HSE06 hybrid DFT gives a Mg_{Al} center in α-aluminum(III) oxide [R-3c, no. 167] (charge +1, spin 1, about C1 symmetry, nucleus: O with 3 Al at 1.87 to 2.05 Å and 1 Mg at 2.36 Å, with the most spin) an a_iso(¹⁷O) of -25.1 MHz, an anisotropic ¹⁷O hyperfine coupling constant b (A∥ = a + 2b) of -56.6 MHz, a ¹⁷O quadrupole coupling constant of -12.4 MHz, an EFG asymmetry parameter η of 0.21, a ∫(ρ↑ − ρ↓) dV over the atom's Voronoi cell of 0.728 electrons and a spin-up minus spin-down s occupation in the atom's PAW sphere of 0.012 electrons. harmonic transition-state theory on RPBE//rev-vdW-DF2 gives the reaction SiH3CH3* → CH3* + SiH3* on Si-terminated PtSi(011) (axes b < a < c) (remark: the reactant is unbound in this method, so this means little) a 200 °C forward rate constant, log10(k/s⁻¹) of -4.6, a 300 °C forward rate constant, log10(k/s⁻¹) of -1.8 and a 400 °C forward rate constant, log10(k/s⁻¹) of 0.1. ωB97X-D3(BJ) predicts that the formation of IrF₅ and SiCl₃F from IrF₆ and SiCl₃ via gas-phase abstraction has a length of the newly formed Si–F bond in the second product of 1.58 Å, a Mayer bond order of the second product's new silicon–fluorine bond of 1.18 and a Hirshfeld atomic charge of Si in the second reaction product of 0.42 e. HSE06 hybrid DFT gives interstitial-type H defect near the boundary of non-crystalline ZrO₂ on non-crystalline Al₂O₃ (d = 2.8 Å from interface 1 into a-ZrO₂, bonding: 1 O (q = +1), 2 Zr (q = -1)) (remark: one site in one model; a metastable level; the glass itself may hold the carrier; the H stays a proton, with its electrons on the stack's own atoms; its depth differs with its charge; this method missed its lab check; includes rebonding) an unrelaxed trap level (0 → +1, initial-state geometry) above the valence band top of amorphous ZrO₂ of 3.50 eV, a reorganisation energy released in charge state +1 after vertical charge transition from 0 of 1.18 eV and a mass-weighted displacement ΔQ between charge states +1 and 0 of 6.2 amu^½ Å. r2SCAN meta-GGA gives fluorine substituting for oxygen in amorphous indium gallium zinc oxide (In:Ga:Zn = 4:2:3) (at the oxygen site bound to gallium at 1.89 and 1.92 Å and to indium at 2.29 and 2.30 Å prior to defect formation) (remark: a learned potential made the glass; not checked against measurements; one site in one model) an O-vacancy filling reaction energy vs. ½F₂ (q_empty = 0, q_filled = +1, E_F at CBM, favorable below zero) of -5.12 eV and an O-vacancy filling reaction energy vs. ½F₂ (q_empty = +2, q_filled = +1, E_F at CBM, favorable below zero) of -3.97 eV. PBEsol + transition-state theory with r2SCAN vibrations gives orthorhombic Al₃Ni [Pnma, no. 62] (stoichiometric composition) (remark: the same calculation in r2SCAN missed its lab check on diffusion in compounds; leaves out a mechanism that could be faster; a lower path may exist) an Arrhenius activation energy of the b-axis net-transport diffusion coefficient (not the tracer one) of Al at 300 °C of 2.13 eV, a log₁₀ of the b-axis Al diffusivity for net mass transport (not the tracer diffusivity) in cm²/s at 100 °C of -29.9, a log₁₀ of the b-axis Al diffusivity for net mass transport (not the tracer diffusivity) in cm²/s at 300 °C of -19.9 and a log₁₀ of the b-axis Al diffusivity for net mass transport (not the tracer diffusivity) in cm²/s at 400 °C of -17.2. r2SCAN+rVV10 predicts that HF adsorbed on the hydroxylated bixbyite Y₂O₃ (111) surface (3.1 bridging OH nm⁻²) (associative (non-dissociative) adsorption at 0.52 nm⁻²) (remark: at best metastable, as a reacted form is lower in r2SCAN+rVV10; a bond of the surface opens) has a shortest hydrogen bond donated by the adsorbate's F-H group, H···O distance of 1.44 Å and a maximum adsorption-induced F–H bond length change of 0.087 Å. r2SCAN ΔSCF on r2SCAN+rVV10 geometries gives a surface Ga atom (bonded to 3 O, and to O of the adsorbate; 1.1 Å below the adsorbate-free surface's top heavy atom) beside the adsorbed product of the step O-GaMe2* + H2O → O-GaMe(OH)* + CH4 (earlier: GaMe3 binds at O-H and loses Me as CH4) on amorphous InGaZnO4 with 6.9 OH per nm² (coverage 0.86 per nm²) (remark: its lab check passed, but had no case like this; one small patch, and a learned potential made the glass; the surface is metastable, as it has a lower form; the product may have lower forms) a Ga 2p3/2 binding energy shift relative to the substrate peak of 0.81 eV, an initial-state term of ΔE_B(Ga 2p3/2) relative to the substrate line of 0.32 eV and a final-state relaxation term in BE(Ga 2p3/2) − BE(substrate Ga 2p3/2) of 0.49 eV. HSE06 hybrid DFT gives an Oᵢ center in monoclinic hafnium(IV) oxide [P2₁/c, no. 14] (charge -1, spin 1/2, about C1 symmetry, nucleus: Hf with 8 O at 2.05 to 2.32 Å, 2.18 Å from the atom with the most spin) (remark: this charge is never the stable one) a ∫(ρ↑ − ρ↓) dV over the atom's Voronoi cell of -0.013 electrons, a spin-up minus spin-down s occupation in the atom's PAW sphere of -0.001 electrons, a net p-electron spin within the atom's projector augmented-wave sphere of -0.001 electrons and a d contribution to the site's PAW-sphere spin magnetisation of -0.012 electrons. r2SCAN meta-GGA predicts that an O atom (of a hydroxyl; neighbours Ga at 1.84 Å (which has 4 O), Zn at 2.15 Å (4 O), In at 2.64 Å (5 O); H at 0.994 Å; 0.99 Å from the defect) at interstitial H (charge -1; as a hydroxyl; nearest metals Ga at 2.3 Å, Zn at 2.6 Å, Ga at 2.7 Å, Zn at 2.9 Å and Zn at 3.3 Å) in non-crystalline In–Ga–Zn oxide with [In]:[Ga]:[Zn] = 1:3:2 (remark: such values missed their lab check; a learned potential made the glass; metals trap two of the electrons, and in HSE06 such forms are almost never as stable as charge +1) has a ¹⁷O quadrupolar coupling constant C_Q of 6.73 MHz and an EFG asymmetry parameter η of 0.61. r2SCAN meta-GGA predicts that the Mo-terminated A15 Mo3Al(001) / 8.2 F atoms per nm² / AlMo2-terminated A15 Mo3Al(001) junction (listed from the bottom up, close-packed rows parallel) (remark: this method missed its lab check; an idealized interface; it has moments that may be an artifact; a lower structure may exist) has a work of separation at the weakest cut of 2.13 J/m². ωB97M-V//r2SCAN+rVV10 predicts that the reaction Ru(tmm)(CO)3 → Ru(tmm)(CO)2* + CO (Ru(tmm)(CO)3 = tricarbonyl(trimethylenemethane)ruthenium) at a full inhibitor layer of acetic acid (bound by AcOH + NH2* → C2H3O2* + NH3; 4.3 per nm²) on amorphous Si₃N₄ with 4.3×10¹⁴ cm⁻² NH₂ and 4.3×10¹⁴ cm⁻² NH (A = 1.16 nm² per cell) (remark: not checked against measurements; its edge-sharing tetrahedra may be unusually reactive; one patch of a glass that a learned potential made; the slab has a lower form) has an overall reaction energy, separated reactants to separated products of 0.98 eV. rev-vdW-DF2 gives MoO₂Cl₂(a) → MoOCl₂(a) + O(a) on the Mo(110) surface with a preadsorbed oxygen density of 6.2 atoms/nm² (in-plane cell area 1.12 nm²) (remark: this method puts whole depositions too far uphill; the layer rearranges into a higher form than its reference, and a lower one may exist; an adsorbed state may be short-lived; it may split as it lands) a reaction energy for separately adsorbed reactants and products of 0.02 eV. rev-vdW-DF2//r2SCAN+rVV10 predicts that the reaction BH3(g) + H* → BH2* + H2(g) (exchange with a surface group; the two bonds swap partners) at a surface Si atom that is rebonded to a step on hydrogen-covered silicon (001)-2×1 surface containing rebonded SB steps (A = 4.73 nm² per surface cell) (remark: not checked against measurements; a higher saddle may lie on the way; other bonds change too; the saddle covers only a later part of the step) has an E_a,rev (from adsorbed products) of 0.66 eV. HSE06 hybrid DFT gives polar orthorhombic (Pca21) ZrO₂ with 12.5% Ge on the cation sites, the dopants clustered on neighbouring sites (fully relaxed Zr₂₈Ge₄O₆₄ supercell) (remark: not checked against measurements) an a lattice parameter of 5.321 Å, a b-axis lattice parameter of 4.996 Å and a lattice constant c of 5.049 Å. r2SCAN meta-GGA predicts that an In atom (bonded to 5 O; 3.45 Å from the defect) at interstitial H (charge -1; as H on metal; nearest metals Ga at 1.6 Å, Zn at 1.9 Å, Zn at 2.3 Å, In at 3.0 Å and Zn at 3.2 Å) in non-crystalline In–Ga–Zn oxide with [In]:[Ga]:[Zn] = 1:1:2 (remark: not checked against measurements; a learned potential made the glass; usually not the lowest form at this charge; includes a lasting rearrangement of the glass; without the cell's charged background, about 0.2 eV higher per unit of positive charge; with the core hole its sign may differ) has an initial-state ΔBE(In 1s) vs. the In mean in the defect-free film of -0.14 eV and an In 1s binding energy shift in the initial-state approximation, relative to the same atom without the defect of -0.26 eV. r2SCAN+rVV10 gives the reaction MoO2Cl2 → MoO2Cl* + Cl* on a-WO₃ with 4.1 OH/nm² (W native oxide model) (A = 1.46 nm² per cell) (remark: one patch of a glass that a learned potential made; the saddle may be that of another motion) a Mo–O separation at the saddle point for the bond that forms of 1.87 Å, a Cl–W separation at the saddle point for the bond that forms of 2.37 Å, a d_TS(Mo–Cl) of the bond cleaved in the reaction of 3.33 Å and a lower limit on the imaginary-mode wavenumber at the TS of 16 1/cm. optB88-vdW//rev-vdW-DF2 gives AlBrI on Al-terminated Al₃Ta(110) (remark: the same calculation in rev-vdW-DF2 missed its lab check) an E_f (vs. Al(s), HBr(g), HI(g), H₂(g)) of -3.50 eV. HSE06 hybrid DFT predicts that O vacancy near the amorphous Al₂O₃/amorphous SiO₂ interface (interface 1, depth 2.6 Å into a-Al₂O₃, 3 aluminum neighbors) (remark: one site in one model) has a net magnetic moment (spin only) in charge state -2 of 0.00 μB and a smallest Al-Al interatomic distance across the vacant site (charge state -2) of 2.65 Å. r2SCAN-D4//ωB97X-D3(BJ) gives the reactant complex of the gas-phase reaction Hf(CH3)2Cp2 + Si(OH)(OSiH3)3 → Hf(OSi(OSiH3)3)(CH3)Cp2 + CH4 (singlet; second reactant: a molecular model of a lone silanol; surface modeled: silica) (remark: not checked against measurements) a 298 K enthalpy referenced to the isolated reactants of -28.1 kJ mol⁻¹. HSE06 hybrid DFT gives C on O's site next to P on Si's site in alpha-quartz SiO2 [P3221] (charge 0, spin 1/2, about C1 symmetry, nucleus: O with 1 P at 1.58 Å and 1 Si at 1.65 Å, 2.64 Å from the atom with the most spin) an a_iso(¹⁷O) of -7.14 MHz, an anisotropic ¹⁷O hyperfine coupling constant b (A∥ = a + 2b) of -5.52 MHz, a ¹⁷O quadrupole coupling constant of -6.99 MHz, an EFG asymmetry parameter η of 0.15, a ∫(ρ↑ − ρ↓) dV over the atom's Voronoi cell of 0.029 electrons and a spin-up minus spin-down s occupation in the atom's PAW sphere of 0.001 electrons. CCSD(T)//ωB97X-D3(BJ) predicts that the gas-phase ion-pair dissociation e⁻ + BOF → BO⁺ + F⁻ + e⁻ (remark: not checked against measurements) has a thermodynamic energy threshold E_thr at 0 K of 16.52 eV. PBEsol on r2SCAN geometries predicts that an O vacancy (2.1 Å into the amorphous HfO2 from the electrode's outer plane; nearest its centre are O at 2.3 Å, Ti at 2.4 Å and O at 2.5 Å) in a stack of amorphous HfO2 between TiN(001) electrodes with 5.2 more O per nm² (remark: atoms' shifts narrowly missed their lab check; one small model of the interface; the stack has a lower, rebuilt form) has a defect-induced initial-state O 1s CLS of a single atom at 3.4 Å from the centre of the defect of 0.08 eV, a defect-induced initial-state N 1s CLS of a single atom at 3.4 Å from the centre of the defect of 0.19 eV, a defect-induced initial-state Hf 4f CLS of a single atom at 3.4 Å from the centre of the defect of 0.15 eV and a defect-induced initial-state Hf 4f CLS of a single atom at 3.5 Å from the centre of the defect of 0.07 eV. scalar-relativistic r2SCAN predicts that an isolated pair of neutral Mo and Ta atoms (lowest electronic state found, relative to the separate atoms) (remark: not checked against measurements; lacks spin-orbit coupling, which matters here) has a pair potential V(r) at r = 1.8 Å of -1.622 eV and a pair potential V(r) at r = 2 Å of -3.303 eV.